According to r2SCAN+D3(BJ)-ATM, a two-dimensional structure of Y2O2BrI in P4mm (2-layer) has a cleaving energy of 0.23 J m⁻².